Simulation summary

Task: estimate the BEEF-vdW result for hexagonal Cs1 Ir1 S2 (P6_3/mmc).
Answer: B0 66 GPa

Q: What does LDA give for monoclinic Co2 Cu1 Fe1 Ge8 La4 (Cm) (-1.5% (001) biaxial strain)?
A: The density of states within about 0.4 eV of the Fermi energy is 0.574 states/eV per atom.

Task: estimate the HSE06 result for orthorhombic tungsten monophosphide.
Answer: computed E_gap 0.00 eV
In experiments on it, the band gap is 0 eV (B31, a metal, no gap).

Task: estimate the rev-vdW-DF2 result for trigonal As1 Ga3 N5 Sb3 (P3m1) (at 1 GPa).
Answer: density of states within about 0.4 eV of the Fermi energy 0.258 states/eV per atom